DFT (r2SCAN) predicts that the Ca3Ni5(10-14) surface (P6_3/mmc) has a surface energy of 1.07 J/m2.
DFT (r2SCAN) predicts that the alpha-BaCu2S2(012) surface has a surface energy of 0.56 J/m2.
hybrid DFT (HSE06) gives Gd3Y13O23 (P1) a computed band gap E_g of 1.63 eV.
Experiment gives CuFe2O4 (phase not stated) a formation enthalpy of -230.69 kcal/mol, or -1.4291 eV/atom (single crystal, 298 K). r²SCAN+U predicts that CuFe2O4 (Pnma) has a formation enthalpy of -1.37 eV per atom.